| Compound | Case | Method | Bond length from Si to the ligand's phenolic O [Å] | Si–oxo bond length [angstrom] | Shortest Si–OH bond length [angstrom] | Greatest silicon–oxygen distance to coordinated OH⁻ [angstrom] |
|---|---|---|---|---|---|---|
| [SiO(C6H4O2)(OH)2]²⁻ dissolved in water | tetrahedral, singlet, ligand bound by 1 phenolic O; ligand, in any protonation state: catecholate | B3LYP-D4/C-PCM with no outer waters | 1.691 | 1.569 | 1.651 | 1.680 |